DFT results

Formula & Functional & Result \\
\hline
cubic FeSi(110) with a cubic CdSe(110) overlayer & r2SCAN+rVV10 with HSE06 band edges & ΔEv (CdSe relative to FeSi) -1.09 eV; ΔEc (CdSe relative to FeSi) -1.16 eV \\
orthorhombic Ge2ON2(010) with a scheelite-type ZrGeO4(001) overlayer & r2SCAN+rVV10 with HSE06 band edges & ΔEv (ZrGeO4 relative to Ge2ON2) -1.58 eV; ΔEc (ZrGeO4 relative to Ge2ON2) -0.220 eV \\
Fm-3m RbBr(110) on Ia-3 La2O3(110) & r2SCAN+rVV10 with HSE06 band edges & ΔEv (RbBr relative to La2O3) -0.861 eV; ΔEc (RbBr relative to La2O3) -0.411 eV \\
F-43m InP(110) on I4/mcm SrS2(112) & r2SCAN+rVV10 with HSE06 band edges & ΔEv (InP relative to SrS2) 0.148 eV; ΔEc (InP relative to SrS2) -0.845 eV \\
cubic PbS(100) with a zinc-blende ZnTe(110) overlayer, fit 2 & r2SCAN+rVV10 with HSE06 band edges & ΔEv (ZnTe relative to PbS) 0.127 eV; ΔEc (ZnTe relative to PbS) 1.72 eV \\
cubic CdS(111)A with a cubic BaF2(111) overlayer, fit 2 & r2SCAN+rVV10 with HSE06 band edges & ΔEv (BaF2 relative to CdS) -3.90 eV; ΔEc (BaF2 relative to CdS) 2.82 eV \\
GaSe(0001) (P63/mmc) with a trigonal CaI2(0001) overlayer & r2SCAN+rVV10 with HSE06 band edges & ΔEv (CaI2 relative to GaSe) -1.42 eV; ΔEc (CaI2 relative to GaSe) 1.07 eV \\
Fm-3m KI(100) on P-421m AgYTe2(001) & r2SCAN+rVV10 with HSE06 band edges & ΔEv (KI relative to AgYTe2) -1.67 eV; ΔEc (KI relative to AgYTe2) 1.61 eV \\